| Formula | System | Theory | Remark | Isotropic ²⁷Al hyperfine coupling a [MHz] | Axial ²⁷Al hyperfine coupling b (A∥ = a + 2b) [MHz] |
|---|---|---|---|---|---|
| w-aluminum nitride | vacancy–S complex (VAl–SN), charge 0, spin 1, about Cs symmetry, nucleus: Al with 3 N at 1.86 to 1.87 Å and 1 S at 2.25 Å, 3.83 Å from the atom with the most spin, mean of 2 alike | hybrid DFT (HSE06) | the isotropic part lacks core polarization | 1.99 | 0.79 |
| sapphire (alumina) | Zr–Ca complex (ZrAl–CaAl), charge -1, spin 1/2, about C3 symmetry, nucleus: Al with 6 O at 1.81 to 2.00 Å, 2.89 Å from the atom with the most spin, mean of 3 alike | hybrid DFT (HSE06) | the isotropic part lacks core polarization | 6.20 | 0.52 |